We ran PBEsol on Ni3Sb2PCl in C2 (-1% uniaxial strain along [001]) and found that its average volume per atom is 16.5 Å³/atom.

When zinc-blende SiSn is calculated with r²SCAN, the B_0 is 64 GPa.

We ran MACE-MPA-0 (machine-learned potential) on SbAlP2 in P-4m2 and found that its average volume per atom is 24.7 Å³/atom.

We ran r²SCAN on LuTaO4 in Cmmm and found that its m_h* (harmonic average over directions) is 2.181 m0.

We ran r²SCAN on Co3Ni4Cu3 in P3m1 (-2% biaxial strain in the (0001) plane) and found that its near-Fermi-level density of states (DOS, window half-width ≈ 0.2 eV) is 0.716 states/eV per atom, its spin polarization near the Fermi level is -58.30 %, its largest on-site spin moment is 2.009 μ_B, its energy difference ΔE with respect to the unstrained lattice is 13.27 meV/atom and its mean in-plane normal stress in the tension-positive convention is -10.34 GPa.

Measurements on GaN (NaCl type, Fm-3m) find a bulk modulus of 208 GPa (bulk material, high-pressure phase, high-pressure X-ray diffraction). When GaN in Fm-3m (on the lattice of AlN) is calculated with PBEsol, the B_0 is 400 GPa.

We ran SevenNet-0+D3(BJ) (machine-learned potential) on In8TeS3Se4 in P3m1 (ε_[1-100] = -1%, uniaxial) and found that its energy difference ΔE with respect to the unstrained lattice is 0.400 meV/atom and its σ (uniaxial, tension positive) is -0.448 GPa.

When Ga3PAs2 in P3m1 (P3m1 site ordering, fraction of unlike pairs = 33%) is calculated with PBEsol, the average volume per atom is 21.8 Å³/atom.

We ran HSE06 on SiGe5N8 in Pm and found that its theoretical energy band gap is 3.81 eV.

When Li2TaNbO6 in C2 (-0.5% (100) biaxial strain) is calculated with SevenNet-l3i5 (machine-learned potential), the average volume per atom is 12.6 Å³/atom.

We ran PET-OMAD-S (machine-learned potential) on Hf2Ti3N5 in R-3m (ε_[0001] = +2%, uniaxial) and found that its average volume per atom is 10.2 Å³/atom.

We ran SevenNet-0 (machine-learned potential) on Sn2SSe in P3m1 and found that its min. optical phonon freq. at Γ (imag. as negative) is 30.92 cm-1.

We ran PBEsol on erbium vanadate in I-4m2 (in the unit cell of ErTaO4) and found that its net magnetization is 0.50 Bohr magnetons per atom.

We ran PBEsol on Ge3Si3N8 in Pm (ε_[001] = -2%, uniaxial) and found that its lattice parameter a is 7.832 Å, its lattice parameter b is 3.003 Å, its c-axis lattice parameter is 7.690 Å, its theoretical density is 4.350 g/cm3, its average nearest-neighbor distance ⟨d_NN⟩ is 1.765 Å and its shortest center-to-vertex distance in the N coordination polyhedron is 1.729 Å.

When Rb2AgSb in Cmcm is calculated with PET-OMat-S (machine-learned potential), the average volume per atom is 39.6 Å³/atom.

We ran PBE on InGaN2 in P3m1 (ε_[11-20] = +1%, uniaxial) and found that its energy difference ΔE with respect to the unstrained lattice is 0.773 meV/atom and its σ (uniaxial, tension positive) is 1.836 GPa.

When BaSrZrHfO6 in Pmmm is calculated with LDA, the enthalpy of formation is -3.73 eV per atom.

We ran PBEsol on Li2NiAlO4 in C2/m (+1.5% biaxial strain in the (001) plane, other dimensions held) and found that its average nearest-neighbor distance ⟨d_NN⟩ is 1.938 Å, its shortest center-to-vertex distance in the Ni coordination polyhedron is 1.918 Å and its largest Ni–ligand distance in the first coordination shell is 1.986 Å.

We ran PBE on a 2D sheet of potassium bromide and found that its min. optical phonon freq. at Γ (imag. as negative) is 33.22 cm-1.

When ZrTi3NbN5 in I4mm (+1.2% (001) biaxial strain) is calculated with PBEsol, the average volume per atom is 10.3 Å³/atom.

When MnFe4Pd2Ni3 in P4mm is calculated with r²SCAN, the net magnetization is 1.88 Bohr magnetons per atom.

We ran WC on a sheet of SnTaVS6 and found that its near-Fermi-level density of states (DOS, window half-width ≈ 0.2 eV) is 0.536 states/eV per atom, its spin polarization near the Fermi level is 66.10 % and its largest on-site spin moment is 0.984 μ_B.

When Na2ZnO2 in Ibam is calculated with PBEsol, the theoretical energy band gap is 1.35 eV.

When Zn3S2Se in P3m1 (-4.5% equibiaxial strain in (0001), other strain components zero) is calculated with PBEsol, the energy difference ΔE with respect to the unstrained lattice is 52.22 meV/atom and the mean in-plane normal stress in the tension-positive convention is -9.659 GPa.